CsCl-type MgPd (space group Pm-3m, No. 221) was studied in derived from the RPA on formation and cohesion (on PBEsol's orbitals), where its RPA formation energy per Mg atom equals -1.49 eV.
Within derived from the RPA on formation and cohesion (on PBEsol's orbitals), Au1 Ga1 Mg1 (space group P-62m, No. 189) is found to have a RPA formation energy per Mg atom of -1.31 eV.